DFT results

Within HSE06, the (0 1 0) surface of bismuth aluminum telluride (BiAlTe3) in P2_1/m (8.3 Å film) (remark: doubtful: it includes the strain energy of another functional's geometry) is found to have a surface formation energy of 0.18 J m⁻².
the alpha-ZrSi(1 1 0) surface in Pnma (6.6 Å film) was studied in SG4 (remark: doubtful: it includes the strain energy of another functional's geometry), where its surface formation energy equals 2.14 J m⁻².